DFT results

At the r2SCAN level, the (211) surface of SiSe2 [I-42d] (remark: perhaps lowered by a distortion) shows a surface energy per unit area of 0.10 J m⁻². At the r2SCAN level, the (21-31) Hf2W3Re surface [R-3m] shows a surface energy per unit area of 3.37 J m⁻². According to r2SCAN, the (120) Sc5Pd4Pt5ZnSn4 surface [I-4] has a surface energy per unit area of 1.23 J m⁻². At the r2SCAN+rVV10 level, the (332) surface of TiTe4 [P4/mcc] (remark: perhaps lowered by a distortion) shows a surface energy per unit area of 0.39 J m⁻². According to r2SCAN, the (01-11) surface of Y2Mg7 [R3m] has a surface energy per unit area of 0.82 J m⁻². According to r2SCAN, the (111) B2 YRh surface [Pm-3m] has a surface energy per unit area of 1.52 J m⁻². At the r2SCAN level, the (110) Be2BPN4 surface [I-42m] (remark: may be polar) shows a surface energy per unit area of 2.98 J m⁻². At the r2SCAN level, the (100) surface of β-Ga2Se3 [Cc] (remark: may be polar) shows a surface energy per unit area of 0.47 J m⁻². According to r2SCAN, the (100) Ba2Th3O8 surface [P-1] has a surface energy per unit area of 0.72 J m⁻². According to r2SCAN, the (001) LiZnBeAlS4 surface [Pc] has a surface energy per unit area of 0.58 J m⁻². At the r2SCAN level, the (01-15) Sc3WRu4 surface [R-3m] shows a surface energy per unit area of 2.49 J m⁻². According to r2SCAN, the (100) YZr3ON3 surface [Pm-3m] has a surface energy per unit area of 1.34 J m⁻². According to r2SCAN, the (011) surface of CuP15 [P21/c] has a surface energy per unit area of 0.10 J m⁻². According to r2SCAN, the (211) LaCu3O4 surface [Pm-3n] has a surface energy per unit area of 0.75 J m⁻². At the r2SCAN+rVV10 level, the (111) Cd6GeTe8 surface [F-43m] shows a surface energy per unit area of 0.32 J m⁻². At the r2SCAN+rVV10 level, the (001) BaYSn2Se surface [P4/nmm] shows a surface energy per unit area of 0.44 J m⁻². According to r2SCAN, the (100) Cu3Mg5CoO9 surface [P-1] (remark: may be polar) has a surface energy per unit area of 1.39 J m⁻². At the r2SCAN level, the (211) face of CoAl (cobalt aluminide) [P213] shows a surface energy per unit area of 2.22 J m⁻². According to r2SCAN+rVV10, the (110) surface of La5ON4 [I4/m] has a surface energy per unit area of 1.13 J m⁻². At the r2SCAN level, the (111) Sc2WAl3 surface [Cmcm] shows a surface energy per unit area of 1.84 J m⁻². According to r2SCAN, the (11-22) surface of AlSi10C12P [P3] (remark: may be polar) has a surface energy per unit area of 3.42 J m⁻². According to r2SCAN+rVV10, the (110) LaOs2B2 surface [Fddd] has a surface energy per unit area of 2.13 J m⁻². According to r2SCAN, the (11-1) Rb2MgZn2Si2H10 surface [C2/m] (remark: perhaps lowered by a distortion) has a surface energy per unit area of 0.21 J m⁻². At the r2SCAN level, the (151) surface of AcSnGe [Cmcm] shows a surface energy per unit area of 0.66 J m⁻².